r2SCAN gives AgCd$_2$ITe$_2$ [#36] a ΔH$_f$ of -0.48 eV/atom.
the Bethe-Salpeter equation (on r2SCAN's bands, from G0W0's gap) gives Dy$_2$NaNbO$_6$ [#14] (gap: G0W0) (remark: 4f levels left out) a calculated energy of the lowest optically active exciton (with E$_g$ from G0W0) of 4.80 eV.
Boltzmann equation in r2SCAN+U gives BaCuO$_2$ [#63] a relative contribution of phonon coherences to the lattice thermal conductivity at 300 K (BTE, r2SCAN+U) of 3.37 % and a mean relative phonon linewidth at 300 K (BTE, r2SCAN+U) of 2.46 %.
Boltzmann equation in r2SCAN, with Be's mass set to 28 gives Be2SiO4 [R-3] (temperature: 300, mass of: Be, mass: 28.0) a relative coherence contribution to the lattice thermal conductivity at 300 K (BTE, r2SCAN, one element's mass changed) of 3.04 %, a four-phonon contribution to the total scattering rate of heat-carrying phonons at 300 K with one element's mass modified (BTE, r2SCAN) of 2.7 %, a Λ$_{50}$ at 300 K (phonon BTE, r2SCAN, mass of one element changed) of 140.9 nm, a κ$_{ph}$,a (300 K, r2SCAN BTE, modified mass for one atomic species) of 36.72 W m⁻¹ K⁻¹, a κ$_L$ along b at 300 K (r2SCAN, phonon BTE, modified mass for one element) of 36.72 W m⁻¹ K⁻¹ and a c-axis lattice thermal conductivity at 300 K from the Boltzmann transport equation in r2SCAN with the atomic mass of one element altered of 64.79 W m⁻¹ K⁻¹.
r2SCAN gives AlCuTe$_4$Zn$_2$ [#82] a ΔH$_f$ of -0.49 eV/atom.
r2SCAN+rVV10 gives the (100) AsTe$_3$Tl$_3$ surface [#198] a surface energy γ of 0.31 J/m^2.
Boltzmann equation in PET-MAD, on a structure that the potential relaxed and DFT didn't predicts that AuGaTe2 [Ibam] (temperature: 300) has a Tr(κ$_L$)/3 at 300 K (BTE, ML interatomic potential) of 1.48 W m⁻¹ K⁻¹, a largest principal value of the lattice thermal conductivity tensor at 300 K (machine learning interatomic potential, phonon BTE) of 2.17 W m⁻¹ K⁻¹, a κ$_L$ along the lowest-κ direction at 300 K (MLIP, BTE) of 0.34 W m⁻¹ K⁻¹, a ratio of largest to smallest principal lattice thermal conductivity at 300 K from the phonon Boltzmann equation with a machine-learnt potential of 6.42, an isotopically pure mean κ$_L$ at 300 K (MLIP, BTE) of 1.50 W m⁻¹ K⁻¹ and a mean relative phonon linewidth at 300 K (BTE, machine-learning potential) of 4.78 %.
r2SCAN gives the (10$\bar{1}$1) BBeTi surface [#194] an electron work function of 3.56 eV.
r2SCAN predicts that the (10$\bar{1}$1) HfN surface [#194] has an electron work function of 3.15 eV. In the lab, HfN (Fm-3m) shows a work function of 3.7 eV.
HSE06 gives BiCsMg$_2$Se [#63] a calculated direct band gap of 2.25 eV.
r2SCAN+rVV10 predicts that AlAsGe [#44] has a rigidity modulus of 46 GPa and a Young's modulus (Y) of 114 GPa.
r2SCAN predicts that Sr2HfO4 [P42/ncm] has a density of 6.51 g cm⁻³, an energy above the convex hull of competing phases of 11 meV/atom and an atomisation energy per atom of 6.49 eV/atom.